crystal, symmetry, case, theory, remark, result
WO3, Pbcm, Ti on W's site, "r²SCAN, against HSE06's band edges", -, donor ionization energy ΔED from the conduction band edge 1.52 eV; acceptor ionization energy 1.38 eV; depth ΔE of the deepest defect level from the closer of Ec and Ev 1.38 eV; photon energy ħω_max at the maximum of the defect emission band 0.67 eV; classical capture barrier 0.09 eV
Ti3SnO8, Immm, vanadium substituting for Ti, "r²SCAN, against HSE06's band edges", -, donor ionization energy ΔED from the conduction band edge 1.59 eV; acceptor ionization energy 2.48 eV; depth ΔE of the deepest defect level from the closer of Ec and Ev 1.59 eV
BiTaO4, Pnna, Mg on Bi's site, "r²SCAN, against HSE06's band edges", -, donor ionization energy ΔED from the conduction band edge 3.83 eV; acceptor ionization energy 0.62 eV; depth ΔE of the deepest defect level from the closer of Ec and Ev 0.62 eV
As2Te2S, R-3m, interstitial Li atom (Li_i), a hydrogen-like model (on r²SCAN+rVV10's band mass), a hydrogen-like estimate, donor ionization energy ΔED from the conduction band edge 0.00 eV; depth ΔE of the deepest defect level from the closer of Ec and Ev 0.00 eV
Sc2Se3, Fddd, Sn substituting for Se (Sn_Se), "r²SCAN, against HSE06's band edges", -, donor ionization energy ΔED from the conduction band edge 0.61 eV; depth ΔE of the deepest defect level from the closer of Ec and Ev 0.61 eV
Cu2CdGeTe2S2, C2, interstitial Ni atom (Ni_i), "r²SCAN, against HSE06's band edges", -, donor ionization energy ΔED from the conduction band edge 0.67 eV; depth ΔE of the deepest defect level from the closer of Ec and Ev 0.37 eV
Bi24V2O41, P222, Ti on V's site, "r²SCAN, against HSE06's band edges", -, donor ionization energy ΔED from the conduction band edge 2.11 eV; acceptor ionization energy 0.69 eV; depth ΔE of the deepest defect level from the closer of Ec and Ev 0.69 eV
Ru2Si3, Pbcn, interstitial Na atom (Na_i), a hydrogen-like model (on r²SCAN's band mass), a hydrogen-like estimate, donor ionization energy ΔED from the conduction band edge 0.00 eV; depth ΔE of the deepest defect level from the closer of Ec and Ev 0.00 eV
Sc2Ge2O7, Fd-3m, interstitial As, "r²SCAN, against HSE06's band edges", -, donor ionization energy ΔED from the conduction band edge 1.73 eV; acceptor ionization energy 3.87 eV; depth ΔE of the deepest defect level from the closer of Ec and Ev 2.66 eV
Ca2MgO3, P-3m1, Mg antisite on the Ca site (Mg_Ca), "r²SCAN, against HSE06's band edges", -, donor ionization energy ΔED from the conduction band edge 5.16 eV; depth ΔE of the deepest defect level from the closer of Ec and Ev 0.57 eV
MgZn2Te3, Cc, interstitial Au atom (Au_i), "r²SCAN+rVV10, against HSE06's band edges", -, donor ionization energy ΔED from the conduction band edge 0.97 eV; acceptor ionization energy 1.66 eV; depth ΔE of the deepest defect level from the closer of Ec and Ev 0.97 eV
stannite Cu2ZnGeS4, -, Fe substituting for Cu (Fe_Cu), "r²SCAN, against HSE06's band edges", -, donor ionization energy ΔED from the conduction band edge 0.59 eV; depth ΔE of the deepest defect level from the closer of Ec and Ev 0.59 eV
Zn3BeSe4, P-43m, W substituting for Zn (W_Zn), "r²SCAN, against HSE06's band edges", -, donor ionization energy ΔED from the conduction band edge 0.89 eV; acceptor ionization energy 2.46 eV; depth ΔE of the deepest defect level from the closer of Ec and Ev 1.19 eV
Sc3IrO6, R-3, Lu substituting for Ir (Lu_Ir), "r²SCAN, against HSE06's band edges", -, donor ionization energy ΔED from the conduction band edge 3.39 eV; acceptor ionization energy 2.79 eV; depth ΔE of the deepest defect level from the closer of Ec and Ev 1.08 eV
CdI2-type SiS2, -, Fe substituting for Si (Fe_Si), "r²SCAN+rVV10, against HSE06's band edges", -, donor ionization energy ΔED from the conduction band edge 1.92 eV; acceptor ionization energy 1.23 eV; depth ΔE of the deepest defect level from the closer of Ec and Ev 0.99 eV
La3Al5O12 garnet, -, interstitial Si atom (Si_i), "r²SCAN, against HSE06's band edges", -, donor ionization energy ΔED from the conduction band edge 0.81 eV
AlSiCN, P3m1, interstitial F atom (F_i), "r²SCAN, against HSE06's band edges", -, donor ionization energy ΔED from the conduction band edge 3.17 eV; acceptor ionization energy 1.25 eV; depth ΔE of the deepest defect level from the closer of Ec and Ev 1.25 eV
TiGeTe6, C2/m, interstitial Na atom (Na_i), "r²SCAN+rVV10, against HSE06's band edges", -, donor ionization energy ΔED from the conduction band edge 0.04 eV; acceptor ionization energy 0.52 eV; depth ΔE of the deepest defect level from the closer of Ec and Ev 0.04 eV
gamma-orthorhombic B, -, substitutional Cr (Cr_B), "r²SCAN, against HSE06's band edges", -, donor ionization energy ΔED from the conduction band edge 1.14 eV; depth ΔE of the deepest defect level from the closer of Ec and Ev 1.07 eV
δ′-SrSiO3, -, interstitial Ni atom (Ni_i), "r²SCAN, against HSE06's band edges", -, donor ionization energy ΔED from the conduction band edge 2.56 eV; acceptor ionization energy 5.24 eV; depth ΔE of the deepest defect level from the closer of Ec and Ev 2.60 eV
hexagonal Al4SiC4, -, interstitial Co atom (Co_i), "r²SCAN, against HSE06's band edges", -, donor ionization energy ΔED from the conduction band edge 0.85 eV; acceptor ionization energy 1.53 eV; depth ΔE of the deepest defect level from the closer of Ec and Ev 0.85 eV
Bi14MoO24, P1, Mo antisite on the Bi site (Mo_Bi), "r²SCAN, against HSE06's band edges", -, donor ionization energy ΔED from the conduction band edge 0.85 eV; acceptor ionization energy 3.22 eV; depth ΔE of the deepest defect level from the closer of Ec and Ev 1.38 eV
Al2Ge2O7, C2/c, interstitial Ar, "r²SCAN, against HSE06's band edges", -, donor ionization energy ΔED from the conduction band edge 4.88 eV; depth ΔE of the deepest defect level from the closer of Ec and Ev 0.74 eV
ZnHfN2, P3m1, interstitial As atom (As_i), "r²SCAN, against HSE06's band edges", -, donor ionization energy ΔED from the conduction band edge 1.34 eV; acceptor ionization energy 2.01 eV; depth ΔE of the deepest defect level from the closer of Ec and Ev 1.63 eV
Bi3AsTe6, R3m, interstitial Cd atom (Cd_i), "r²SCAN+rVV10, against HSE06's band edges", -, donor ionization energy ΔED from the conduction band edge 0.17 eV; depth ΔE of the deepest defect level from the closer of Ec and Ev 0.17 eV
Aurivillius-phase SrBi2Ta2O9, Cmc21, Mg on Bi's site, "r²SCAN, against HSE06's band edges", -, donor ionization energy ΔED from the conduction band edge 2.74 eV; acceptor ionization energy 1.01 eV; depth ΔE of the deepest defect level from the closer of Ec and Ev 1.01 eV
Ga2SiSe, I-42d, interstitial H atom (H_i), "r²SCAN, against HSE06's band edges", -, donor ionization energy ΔED from the conduction band edge 0.71 eV; depth ΔE of the deepest defect level from the closer of Ec and Ev 0.71 eV; acceptor ionization energy 1.05 eV; formation energy of H_i⁺ at the VBM 0.78 eV
orthorhombic YF3, Pnma, interstitial N, "r²SCAN, against HSE06's band edges", -, donor ionization energy ΔED from the conduction band edge 7.01 eV; acceptor ionization energy 5.41 eV; depth ΔE of the deepest defect level from the closer of Ec and Ev 4.85 eV
rock-salt BaO, Fm-3m, interstitial As, "r²SCAN, against HSE06's band edges", -, donor ionization energy ΔED from the conduction band edge 1.22 eV; acceptor ionization energy 2.11 eV; depth ΔE of the deepest defect level from the closer of Ec and Ev 1.22 eV
Cu2ZnSiTeSe3, Cm, Cr substituting for Cu (Cr_Cu), "r²SCAN, against HSE06's band edges", -, donor ionization energy ΔED from the conduction band edge 0.74 eV; depth ΔE of the deepest defect level from the closer of Ec and Ev 0.60 eV
Zn3TeS2, Cc, interstitial Co atom (Co_i), "r²SCAN, against HSE06's band edges", -, donor ionization energy ΔED from the conduction band edge 0.59 eV; acceptor ionization energy 2.54 eV; depth ΔE of the deepest defect level from the closer of Ec and Ev 0.59 eV
orthorhombic AgInS2, -, Ca substituting for In (Ca_In), "r²SCAN, against HSE06's band edges", -, donor ionization energy ΔED from the conduction band edge 1.33 eV; acceptor ionization energy 0.28 eV; depth ΔE of the deepest defect level from the closer of Ec and Ev 0.28 eV